interface-adjacent H interstitial in the SiO2/GaN(1-100) heterostructure, 3.5 Å into the amorphous SiO2 from interface 2, bonded to 1 O at charge +1, bonded to 1 Si at charge -1 | r2SCAN (remark: one site in one model; its depth differs with its charge; the same calculation in HSE06 missed its lab check) | transition level above valence band of GaN (+1/-1): 2.35 eV